First-principles data

When Rh(cyclo[C(CHCH3)CHCHCHCH]) adsorbed on Rh(211) is calculated with rev-vdW-DF2 (remark: this method missed its lab check), the formation energy (against Rh(s), CH4(g) and H2(g)) is 4.90 eV.